1. RuTi4 (R-3m, #166), (11-20) surface plane, 6.6 Å thin film: hybrid DFT (HSE06) N(E) within ~0.2 eV of EF 0.830 states/eV per atom
2. AlCuAuMn (F-43m, #216): DFT (PBEsol) N(E) within ~0.2 eV of EF 0.326 states/eV per atom, ⟨vF⟩ 7.624 10⁵ m/s, spin polarisation near the Fermi level -4.29 %, polycrystalline shear modulus in the Voigt-Reuss-Hill approximation 27.55 GPa, isotropic Young's modulus in the Voigt–Reuss–Hill (VRH) scheme 77.69 GPa, elastic modulus C11 146.0 GPa